a-In-Ga-O (cation ratio In:Ga = 1:2), Ga atom (bonded to 4 O; to 5 O without the defect; 2.28 Å from the defect) at an O vacancy holding two H (charge +2; as one H on metal and a hydroxyl; the missing O was bonded to 3 Ga; nearest metals Ga at 1.8 Å, Ga at 2.3 Å, Ga at 2.7 Å, Ga at 3.0 Å and Ga at 3.0 Å) by LAK on r2SCAN geometries (remark: such values missed their lab check; a learned potential made the glass) => ⁷¹Ga quadrupolar coupling constant C_Q 24.7 MHz
amorphous In-Ga-Zn-O (In:Ga:Zn = 1:4:1), Ga atom (bonded to 5 O; 3.69 Å from the defect) at an O vacancy holding one H (charge -1; as H on metal; the missing O was bonded to 2 Ga; nearest metals Ga at 1.9 Å, Ga at 2.3 Å, Zn at 2.6 Å, Ga at 2.9 Å and Zn at 3.0 Å) by LAK on r2SCAN geometries (remark: such values missed their lab check; a learned potential made the glass; metals trap two of the electrons, and in HSE06 such forms are almost never as stable as charge +1) => ⁷¹Ga quadrupolar coupling constant C_Q 14.3 MHz
amorphous Ga-Zn oxide (Ga:Zn = 1:1), Ga atom (bonded to 3 O and 2 H; to 4 O without the defect; 1.70 Å from the defect) at an O vacancy holding two H (charge 0; as two H on metals; the missing O was bonded to 2 Ga and 1 Zn; nearest metals Ga at 1.7 Å, Ga at 2.0 Å, Zn at 2.4 Å, Zn at 3.0 Å and Zn at 3.3 Å) by HSE06 on r2SCAN geometries (remark: such values missed their lab check; a learned potential made the glass) => ⁷¹Ga quadrupolar coupling constant C_Q 16.0 MHz
amorphous In-Ga-Zn-O (In:Ga:Zn = 2:1:2), Ga atom (bonded to 4 O at 1.82 to 1.86 Å), undefected host, quenched structure no. 7 by LAK on r2SCAN geometries (remark: such values missed their lab check; a learned potential made the glass) => ⁷¹Ga quadrupolar coupling constant C_Q -9.9 MHz
amorphous In-Ga-Zn oxide (In:Ga:Zn = 1:3:6), Ga atom (bonded to 4 O; 3.56 Å from the defect) at interstitial H (charge -1; as H on metal; nearest metals Zn at 1.7 Å, Zn at 1.7 Å, Zn at 3.1 Å, Zn at 3.1 Å and Zn at 3.3 Å) by HSE06 on r2SCAN geometries (remark: such values missed their lab check; a learned potential made the glass; usually not the lowest form at this charge) => ⁷¹Ga quadrupolar coupling constant C_Q 18.8 MHz
Ga₂O₃ with an amorphous structure, Ga atom (bonded to 5 O; 3.37 Å from the defect) at an O vacancy (charge +2; the missing O was bonded to 2 Ga; nearest metals Ga at 2.5 Å, Ga at 2.9 Å, Ga at 3.2 Å, Ga at 3.4 Å and Ga at 3.6 Å) by HSE06 on r2SCAN geometries (remark: such values missed their lab check; a learned potential made the glass; includes a lasting rearrangement of the glass) => ⁷¹Ga quadrupolar coupling constant C_Q -21.6 MHz
amorphous In-Ga-Zn-O (In:Ga:Zn = 1:1:2), Ga atom (bonded to 4 O; 3.01 Å from the defect) at an O vacancy holding two H (charge 0; as two H on metals; the missing O was bonded to 1 Ga and 2 Zn; nearest metals Ga at 1.9 Å, Zn at 1.9 Å, Zn at 2.1 Å, Zn at 3.1 Å and Ga at 3.3 Å) by r²SCAN (remark: such values missed their lab check; a learned potential made the glass) => ⁷¹Ga quadrupolar coupling constant C_Q -16.3 MHz, electric-field-gradient (EFG) asymmetry η 0.39
amorphous In-Ga-Zn-O (In:Ga:Zn = 2:3:1), Ga atom (bonded to 5 O; 3.75 Å from the defect) at an O vacancy holding two H (charge 0; as two H on metals; the missing O was bonded to 1 In and 2 Ga; nearest metals Ga at 1.8 Å, In at 2.2 Å, Ga at 2.4 Å, Ga at 3.4 Å and Ga at 3.8 Å) by HSE06 on r2SCAN geometries (remark: such values missed their lab check; a learned potential made the glass) => ⁷¹Ga quadrupolar coupling constant C_Q -10.7 MHz
amorphous Ga-Zn oxide (Ga:Zn = 1:5), Ga atom (bonded to 4 O; 2.98 Å from the defect) (the lower in coupling of 2 such) at interstitial H (charge -1; as H on metal; nearest metals Zn at 1.6 Å, Zn at 1.7 Å, Zn at 2.7 Å, Zn at 2.9 Å and Zn at 3.0 Å) by r²SCAN (remark: such values missed their lab check; a learned potential made the glass; usually not the lowest form at this charge; includes a lasting rearrangement of the glass) => ⁷¹Ga quadrupolar coupling constant C_Q 6.6 MHz, electric-field-gradient (EFG) asymmetry η 0.54
a-Ga-Zn-O (cation ratio Ga:Zn = 1:2), Ga atom (bonded to 4 O; 3.32 Å from the defect) at an O vacancy holding one H (charge +1; as H on metal; the missing O was bonded to 1 Ga and 2 Zn; nearest metals Ga at 1.7 Å, Zn at 1.9 Å, Zn at 3.3 Å, Zn at 3.3 Å and Ga at 3.3 Å) by r²SCAN (remark: such values missed their lab check; a learned potential made the glass) => ⁷¹Ga quadrupolar coupling constant C_Q -20.4 MHz, electric-field-gradient (EFG) asymmetry η 0.89
amorphous In-Ga oxide (In:Ga = 1:5), Ga atom (bonded to 4 O; 2.36 Å from the defect) at an O vacancy holding two H (charge 0; as two H on metals; the missing O was bonded to 1 In and 2 Ga; nearest metals Ga at 1.6 Å, Ga at 2.1 Å, In at 2.4 Å, Ga at 3.2 Å and Ga at 3.6 Å) by LAK on r2SCAN geometries (remark: such values missed their lab check; a learned potential made the glass) => ⁷¹Ga quadrupolar coupling constant C_Q -17.5 MHz
a-Ga-Zn-O (cation ratio Ga:Zn = 2:1), Ga atom (bonded to 4 O at 1.81 to 1.94 Å) (the lower in coupling of 2 such), undefected host, quenched structure no. 7 by r2SCAN with semicore states (remark: such values missed their lab check; a learned potential made the glass) => ⁷¹Ga quadrupolar coupling constant C_Q 19.7 MHz
a-In-Ga-O (cation ratio In:Ga = 1:1), Ga atom (bonded to 4 O; to 5 O without the defect; 2.38 Å from the defect) at an O vacancy holding one H (charge +1; as H on metal; the missing O was bonded to 1 In and 2 Ga; nearest metals Ga at 1.9 Å, In at 2.2 Å, Ga at 2.4 Å, Ga at 2.9 Å and Ga at 3.5 Å) by r²SCAN (remark: such values missed their lab check; a learned potential made the glass) => ⁷¹Ga quadrupolar coupling constant C_Q -30.9 MHz, electric-field-gradient (EFG) asymmetry η 0.17
a-Ga-Zn-O (cation ratio Ga:Zn = 5:1), Ga atom (bonded to 5 O at 1.88 to 2.02 Å) (the higher in coupling of 2 such), undefected host, quenched structure no. 8 by LAK on r2SCAN geometries (remark: such values missed their lab check; a learned potential made the glass) => ⁷¹Ga quadrupolar coupling constant C_Q 27.6 MHz
amorphous In-Ga-Zn-O (In:Ga:Zn = 4:2:3), Ga atom (bonded to 5 O; 3.57 Å from the defect) at an O vacancy (charge 0; the missing O was bonded to 1 In, 1 Ga and 1 Zn; nearest metals Ga at 1.7 Å, Zn at 1.9 Å, In at 2.4 Å, Zn at 3.0 Å and Zn at 3.5 Å) by LAK on r2SCAN geometries (remark: such values missed their lab check; a learned potential made the glass) => ⁷¹Ga quadrupolar coupling constant C_Q 18.9 MHz
amorphous In-Ga-Zn-O (In:Ga:Zn = 1:3:2), Ga atom (bonded to 4 O; 2.88 Å from the defect) at interstitial H (charge +1; as a hydroxyl; nearest metals Ga at 2.4 Å, Zn at 2.6 Å, Ga at 2.7 Å, Ga at 2.9 Å and Zn at 3.0 Å) by HSE06 on r2SCAN geometries (remark: such values missed their lab check; a learned potential made the glass) => ⁷¹Ga quadrupolar coupling constant C_Q 16.8 MHz
amorphous In-Ga-Zn oxide (In:Ga:Zn = 2:1:3), Ga atom (bonded to 4 O; to 5 O without the defect; 2.72 Å from the defect) at an O vacancy holding one H (charge +1; as H on metal; the missing O was bonded to 2 In and 1 Ga; nearest metals In at 2.1 Å, In at 2.3 Å, Ga at 2.7 Å, Zn at 3.0 Å and Ga at 3.2 Å) by HSE06 on r2SCAN geometries (remark: such values missed their lab check; a learned potential made the glass; includes a lasting rearrangement of the glass) => ⁷¹Ga quadrupolar coupling constant C_Q 40.1 MHz
amorphous InGaZnO4 (cooled at 3 K/ps), Ga atom (bonded to 4 O; 3.58 Å from the defect) at an O vacancy (charge +2; the missing O was bonded to 1 In, 1 Ga and 1 Zn; nearest metals In at 2.1 Å, Ga at 2.4 Å, Zn at 2.7 Å, Ga at 3.6 Å and Ga at 3.7 Å) by LAK on r2SCAN geometries (remark: such values missed their lab check; a learned potential made the glass; includes a lasting rearrangement of the glass; the sign means little, as η is near 1) => ⁷¹Ga quadrupolar coupling constant C_Q -17.1 MHz
amorphous In-Ga-Zn oxide (In:Ga:Zn = 1:2:1), Ga atom (neighbours O at 1.88, 1.88, 1.95, 2.02 and 2.08 Å; nearest metal Ga at 2.78 Å; 3.63 Å from the defect) at an O vacancy (charge +2; the missing O was bonded to 1 In and 3 Ga; nearest metals In at 2.0 Å, Ga at 2.3 Å, Ga at 2.3 Å, Ga at 2.6 Å and Ga at 3.4 Å) by r²SCAN (remark: such values missed their lab check; a learned potential made the glass; includes a lasting rearrangement of the glass) => ⁷¹Ga quadrupolar coupling constant C_Q -16.1 MHz, electric-field-gradient (EFG) asymmetry η 0.76
a-In-Ga-O (cation ratio In:Ga = 2:1), Ga atom (bonded to 5 O; 3.08 Å from the defect) at an O vacancy (charge +2; the missing O was bonded to 3 Ga; nearest metals Ga at 2.2 Å, Ga at 2.5 Å, Ga at 2.6 Å, Ga at 2.8 Å and Ga at 3.1 Å) by r²SCAN (remark: such values missed their lab check; a learned potential made the glass; the structure isn't a minimum in HSE06; the sign means little, as η is near 1) => ⁷¹Ga quadrupolar coupling constant C_Q -22.2 MHz, electric-field-gradient (EFG) asymmetry η 0.90
amorphous In-Ga-Zn-O (In:Ga:Zn = 3:2:1), Ga atom (bonded to 5 O; 2.61 Å from the defect) at an O vacancy holding two H (charge +2; as one H on metal and a hydroxyl; the missing O was bonded to 2 In, 1 Ga and 1 Zn; nearest metals Zn at 1.8 Å, Ga at 1.9 Å, In at 2.8 Å, In at 2.8 Å and In at 3.2 Å) by HSE06 on r2SCAN geometries (remark: such values missed their lab check; a learned potential made the glass) => ⁷¹Ga quadrupolar coupling constant C_Q 27.1 MHz